First-principles data

Within r2SCAN, C on Si's site next to P on Si's site in β-Si3N4 (space group P63/m) (charge +1, Cs symmetry) is found to have an average C–N bond length over 3 bonds to the defect C of 1.398 Å, a shortest P–N bond length at the defect of 1.544 Å and a net μ_spin of 0 μB.